Computed values

Calculations on a S atom occupying a B lattice site in Li3Zr2Ir3B [R3m, no. 160] (1 in 4) with LDA yield an electronic density of states near the Fermi level (within about 0.4 eV) of 0.498 states/eV per atom.
Calculations on a N atom occupying a C lattice site (next to 4 Si) in WSiC2 [P3m1, no. 156] (1 in 16) with rev-vdW-DF2 yield an electronic density of states near the Fermi level (within about 0.4 eV) of 0.347 states/eV per atom.
Calculations on Pd6GeSi2 [P31m, no. 157] with PBEsol yield an electronic density of states near the Fermi level (within about 0.4 eV) of 0.211 states/eV per atom.
Calculations on TaMo2N3 [R32, no. 155] with rSCAN yield an electronic density of states near the Fermi level (within about 0.4 eV) of 0.491 states/eV per atom and a ΔH_mix relative to MoN (P-6m2) and TaN (P-6m2) of -2.299 meV per atom.
Calculations on Ti2WMoSi4 [Pmm2, no. 25] with PBE yield an electronic density of states near the Fermi level (within about 0.4 eV) of 0.446 states/eV per atom.
With rev-vdW-DF2, we obtain for pyrite-type PtSb2 [Pa-3] an electronic density of states near the Fermi level (within about 0.4 eV) of 0.164 states/eV per atom.
With WC, we obtain for O substituting for N in TiHfCN [R3m] (14.3% O) an electronic density of states near the Fermi level (within about 0.4 eV) of 0.305 states/eV per atom.
With PBE, we obtain for Al13Os4 [C2/m] an electronic density of states near the Fermi level (within about 0.4 eV) of 0.253 states/eV per atom.
With PBE, we obtain for P substituting for Ge (next to 4 Ge) in SiGe5C2 [P-42m] (1 in 20) an electronic density of states near the Fermi level (within about 0.4 eV) of 0.119 states/eV per atom.
With PBEsol, we obtain for neutral interstitial Ag in Ag (silver) (27-atom cell) (remark: doubtful) an electronic density of states near the Fermi level (within about 0.4 eV) of 0.244 states/eV per atom.
With optB88-vdW, we obtain for Zn substituting for B (next to 2 P and 2 Sb) in AlB3P2Sb2 [Cmm2] (1 in 12) an electronic density of states near the Fermi level (within about 0.4 eV) of 0.149 states/eV per atom.
Calculations on a Mo atom occupying a Hf lattice site (next to 3 C and 3 N) in Hf2ZrCN2 [P3m1, no. 156] (1 in 8) with PBE yield an electronic density of states near the Fermi level (within about 0.4 eV) of 0.292 states/eV per atom.
With r2SCAN, we obtain for a P atom occupying a N lattice site in Ti4C3N [R-3m, no. 166] (1 in 4) an electronic density of states near the Fermi level (within about 0.4 eV) of 0.194 states/eV per atom.
With PBEsol, we obtain for N substituting for C (site 5 of 6) in TaSiC2 [P3m1] (1 in 18) an electronic density of states near the Fermi level (within about 0.4 eV) of 0.328 states/eV per atom.
Calculations on a neutral B interstitial defect in ScTaC2 [R-3m, no. 166] (28-atom cell) with PW91 yield an electronic density of states near the Fermi level (within about 0.4 eV) of 0.197 states/eV per atom.
Calculations on TiPt3SSe7 [Pm] with PBE+D3(BJ) (remark: doubtful) yield an electronic density of states near the Fermi level (within about 0.4 eV) of 0.228 states/eV per atom.
With LDA, we obtain for Sn substituting for Mo in HfMoCN [P3m1] (11.1% Sn) an electronic density of states near the Fermi level (within about 0.4 eV) of 0.430 states/eV per atom.
With r2SCAN, we obtain for Co3PtSi4 [R3, no. 146] an electronic density of states near the Fermi level (within about 0.4 eV) of 0.349 states/eV per atom.
Calculations on As substituting for Se (next to 3 Ta) in TaSnSe4 [P-3m1] (6.25% As) with r2SCAN+rVV10 yield an electronic density of states near the Fermi level (within about 0.4 eV) of 0.275 states/eV per atom.
With r2SCAN, we obtain for PdPtSi2 [P2_1/m, no. 11] an electronic density of states near the Fermi level (within about 0.4 eV) of 0.229 states/eV per atom.
Calculations on a neutral Ru-on-Ir antisite in NbRu2Ir [P4/mmm, no. 123] (32-atom cell) with PBEsol yield an electronic density of states near the Fermi level (within about 0.4 eV) of 0.909 states/eV per atom.
Calculations on an As atom occupying a Si lattice site (next to 3 Pb and 1 Si) in PbSi3 [R3m, no. 160] (8.33% As) with PBE yield an electronic density of states near the Fermi level (within about 0.4 eV) of 0.233 states/eV per atom.
Calculations on a Hf atom occupying an In lattice site in InRu [Pm-3m, no. 221] (1 in 16) with rev-vdW-DF2 (remark: doubtful) yield an electronic density of states near the Fermi level (within about 0.4 eV) of 0.857 states/eV per atom.
Calculations on a neutral N interstitial in LiBC5 [Amm2] (28-atom cell) with r2SCAN yield an electronic density of states near the Fermi level (within about 0.4 eV) of 0.100 states/eV per atom.